Computed values

A H interstitial defect in α-Al2O3 (charge 0, spin 1/2, about S6 symmetry, nucleus: O with 4 Al at 1.86 to 1.97 Å, 4.64 Å from the atom with the most spin, mean of 6 alike) was studied in PBEsol on HSE06 geometries (remark: this charge is never the stable one), where its ¹⁷O A_iso equals -2.19 MHz, its ¹⁷O dipolar hyperfine coupling T (A∥ = a_iso + 2T) equals -0.35 MHz, its ¹⁷O quadrupole coupling constant equals 2.19 MHz and its local spin population from Voronoi analysis equals 0.002 electrons.
Within transition-state theory on HSE06-D3(BJ)//r²SCAN+rVV10, the reaction [C6H5N]H* + Ru(EtCp)2 → [C6H5N]Ru(EtCp)* + EtCpH (Ru(EtCp)2 = bis(ethylcyclopentadienyl)ruthenium) at a full inhibitor layer of aniline (bound by aniline + OH* → C6H6N* + H2O; 2.3 per nm²), less one molecule per cell, on hydroxylated monoclinic ZrO2(-111), with 4.5 bridging OH per nm² (1.33 nm² cell, gas at 10 Pa) (remark: not checked against measurements; with estimated vibrations) is found to have a log10 of the site-normalised net rate (s⁻¹) at 150 °C, parallel reactions not considered of -25.8, a log10 of the site-normalised net rate (s⁻¹) at 250 °C, parallel reactions not considered of -19.7 and a log10 of the site-normalised net rate (s⁻¹) at 350 °C, parallel reactions not considered of -16.8.
Within r²SCAN+rVV10, a free-standing (111) film of 5 cation layers cut from monoclinic (P21/c) HfO2 (with 2 × (O replaced by NH) on each face per 49 Å² cell) (remark: not checked against measurements) is found to have a mean Bader charge of the cations in cation layer 1, counted inward from the surface and averaged over the two faces of 2.58 e, a mean Bader charge of the cations in cation layer 2, counted inward from the surface and averaged over the two faces of 2.64 e and a mean Bader charge of the cations in cation layer 3, counted inward from the surface and averaged over the two faces of 2.65 e.
Within rev-vdW-DF2//r²SCAN+rVV10, the reaction SiH3CH3(g) → SiH2CH3* + H* (dissociative adsorption) at neighbouring atoms of two dimers in one row (bare Si and bare Si) on otherwise hydrogen-covered silicon (001)-(2×1) surface (2.36 nm² supercell) (remark: r2SCAN+rVV10 missed its lab check on barriers) is found to have a barrier height referenced to the adsorbed state of 0.09 eV, a transition state energy with respect to the isolated reactants of -0.39 eV, a reverse reaction barrier of 2.08 eV and a ΔE‡_overall, largest rise from any state to a subsequent one of 0.09 eV.
the surface reaction SiH(ads) → H(ads) + Si(ads) on Ru(10-15) was studied in rev-vdW-DF2 (remark: not checked against measurements), where its ΔE_rxn (species adsorbed separately) equals -0.42 eV.
The reaction phenol → OPh* + H* (by O-H scission, opening one of the surface's Si-O bonds) on amorphous SiO2 with 4.1 OH per nm² (1.45 nm² cell) was studied in rev-vdW-DF2//r²SCAN+rVV10 (remark: not checked against measurements; one patch of a glass that a learned potential made; the slab has a lower form), where its ΔEr for forming the adsorbed products from the non-interacting reactants equals -0.71 eV.
AlAu4 in No. 198 (crystal structure from r2SCAN) was studied in DFT (PBEsol), where its ρ₀λ product (constant mean free path approximation) equals 20.8 ×10⁻¹⁶ Ω m².
Within r2SCAN meta-GGA, an O atom (of a hydroxyl; neighbours Zn at 1.92 Å (which has 4 O), Zn at 2.05 Å (3 O); H at 0.982 Å; 0.98 Å from the defect) at interstitial H (charge -1; as a hydroxyl; nearest metals Zn at 2.5 Å, Zn at 2.5 Å, Zn at 2.6 Å, Zn at 2.8 Å and Zn at 3.0 Å) in amorphous In-Ga-Zn oxide (In:Ga:Zn = 1:3:6) (remark: not checked against measurements; a learned potential made the glass; it may ionize in a larger cell; metals trap two of the electrons, and in HSE06 such forms are almost never as stable as charge +1; without the cell's charged background, about 0.2 eV higher per unit of positive charge; with the core hole its sign may differ) is found to have a ΔEB(O 1s, initial state) with respect to the pristine-film O average of -0.36 eV and an initial-state chemical shift of the O 1s XPS binding energy from the same atom's defect-free value of 0.13 eV.
the conversion of aqueous [Pt(H2O)4]²⁺ to [Pt(CH3N5)(OH)(H2O)2]⁺ by uptake of CH2N5⁻ and loss of H2O (ligand, in any protonation state: 5-aminotetrazolate) was studied in ωB97M-V/SMD//B3LYP-D4 with 12 explicit outer waters plus a DLPNO-CCSD(T) correction found without them (remark: the same calculation in ωB97M-V/SMD missed its lab check; the method's mean absolute error on like measurements is 2.3 log units), where its log10 of the complex formation constant at 25 °C equals 12.4.
Within ωB97M-V/SMD//B3LYP-D4, the third transition state in the aqueous cleavage of the Si-O bond of Si(OH)2F-OSiH3 (a cluster model of SiO2) by water (helped by acetic acid) (3 further explicit waters, etchant at 1 mol/L, associative path; at this point: H transfer) is found to have a WBI(Si–O_leaving) of 0.42, an IAO partial charge of the central Si of 1.92 e and a net atomic charge of the leaving O from IAO population analysis of -0.90 e.
A Zn atom (neighbours O at 1.90, 2.01, 2.01 and 2.07 Å; nearest metal Zn at 2.96 Å; 4.96 Å from the defect) at an O vacancy (charge +1; the missing O was bonded to 2 In and 2 Zn; nearest metals Zn at 2.0 Å, In at 2.1 Å, In at 2.4 Å, Zn at 2.8 Å and In at 3.4 Å) in amorphous In-Ga-Zn oxide (In:Ga:Zn = 2:1:3) was studied in HSE06 on r²SCAN geometries (remark: not checked against measurements; a learned potential made the glass; it may ionize in a larger cell; the isotropic part lacks core polarization; this form is never the stable one in HSE06), where its isotropic value of the ⁶⁷Zn hyperfine A tensor equals 23.0 MHz, its zinc-67 principal hyperfine parameter A of smallest magnitude equals 22.3 MHz, its zinc-67 principal hyperfine parameter A of intermediate magnitude equals 22.4 MHz and its largest-magnitude principal value of the ⁶⁷Zn hyperfine tensor equals 24.3 MHz.
Within r2SCAN meta-GGA, Al-site Sc at the [001] symmetric tilt Σ5 (310) boundary in the L1₂ intermetallic Al3Sc (segregation site: Al, 2.5 Å from the GB plane, GB area per antisite atom 1.06 nm²) (remark: not checked against measurements) is found to have a ΔE_seg from a substitutional site in bulk Al3Sc (negative = attractive) of -0.70 eV.
an N dangling bond (backed by two Si) near the interface of Si3N4 on Si(001) (3.1 Å into the amorphous Si3N4 from interface 1) was studied in r2SCAN meta-GGA (remark: one site in one model; shallow levels aren't counted), where its equilibrium charge state for any Fermi level position in the Si gap equals -1 e.
An In atom (bonded to 4 O; 3.84 Å from the defect) at an O vacancy holding two H (charge 0; as two H on metals; the missing O was bonded to 2 Ga and 1 Zn; nearest metals Ga at 1.9 Å, Zn at 2.1 Å, Ga at 2.2 Å, In at 3.4 Å and Ga at 3.7 Å) in low-density non-crystalline InGaZnO4 (mass density 5.24 g/cm³) was studied in LAK on r²SCAN geometries (remark: such values missed their lab check, which had only other elements; a learned potential made the glass), where its C_Q(¹¹⁵In) equals 344 MHz.
Within rev-vdW-DF2, the reaction MoH(EtCp)2* → MoH(EtCp)* + (EtCp)* on Mo(110) (remark: this method puts whole depositions too far uphill) is found to have a ΔE_rxn (species adsorbed separately) of -0.27 eV.
the gas-phase reaction Si(CH3)2(N(CH3)2)2 + Si(NH2)4 → Si(CH3)2(NH2)(N(CH3)2) + Si(NH2)3(N(CH3)2) (second reactant: a molecular model of an amino group; surface modeled: silicon nitride) was studied in PBE0-D3(BJ)//ωB97X-D3(BJ) (remark: not checked against measurements), where its enthalpy change of the reaction at 298 K equals 5.6 kJ/mol.